RbK₂Cl₃ in Immm, orthorhombic, (010)-oriented surface, 6.4 Å film
functional: DFT (r2SCAN)
ionization energy: 6.40 eV

SrYSe2F in P4/nmm, (100) surface, 8.1 Å film
functional: hybrid DFT (HSE06)
ionization energy: 5.16 eV

NaBi₃O₄Br₂ in Amm2, orthorhombic, (110)-oriented surface, 5.9 Å film
functional: r2SCAN+D4
ionization energy: 5.14 eV

CaS2C2O6F6 in R-3, sheet, 2 layers
functional: r2SCAN+D3(BJ)
ionization energy: 8.30 eV

BaScAgS₂Se in Cmcm, orthorhombic, (110)-oriented surface, 3.8 Å film
functional: hybrid DFT (HSE06)
ionization energy: 4.91 eV

imiterite Ag₂HgS₂, (010)-oriented surface, 7.9 Å film
functional: mTASK
ionization energy: 5.18 eV

MgSnGe₂O₆ in C2/c, monoclinic, (001)-oriented surface, 10.7 Å film
functional: DFT (LDA)
ionization energy: 6.25 eV

PbZnSeTe, 2D sheet
functional: DFT-PBEsol
remark: doubtful
ionization energy: 5.59 eV

SnTaNbO₆ in Cm, monoclinic, (010)-oriented surface, 5.8 Å film
functional: hybrid DFT (HSE06)
ionization energy: 7.49 eV

K₂UO₄ in I4/mmm, tetragonal, (001)-oriented surface, 13.2 Å film
functional: HSEsol
ionization energy: 4.85 eV

BaZrO₃ in R3̄c, rhombohedral, (101̄0)-oriented surface, 3.4 Å film
functional: DFT-PBEsol
ionization energy: 5.59 eV

AlB₂N₃ in P6₃/mcm, hexagonal, 2D sheet, 5 layers
functional: r2SCAN+rVV10
ionization energy: 5.53 eV

Cd₂Zn₃S₂Te₃ in R3m, rhombohedral, (112̄0)-oriented surface, 4.2 Å film
functional: DFT (r2SCAN)
ionization energy: 5.85 eV

LaO₂ in Amm2, orthorhombic, (010)-oriented surface, 7.4 Å film
functional: DFT-PBEsol
ionization energy: 3.89 eV

Ba₂MgB₂S₆ in C2/m, monoclinic, (100)-oriented surface, 9.9 Å film
functional: rSCAN
ionization energy: 4.48 eV

DyVO₄ in I4₁/a, tetragonal, (001)-oriented surface, 5.6 Å film
functional: SCAN+rVV10
ionization energy: 6.80 eV